Computed values

Within DFT-HSE06, Sb on Ag's site in Ag3SbSe2S2 (C2) (remark: further charges may be stable; From another starting structure this defect rearranged the whole cell, so a lower form exists, its energies are upper limits, and its levels may be wrong) is found to have a double donor level (2+/+) above Ev of 0.36 eV, a double donor level (2+/+) below Ec of 0.72 eV, a donor level (+/0) above Ev of 0.40 eV and a donor level (+/0) below Ec of 0.68 eV.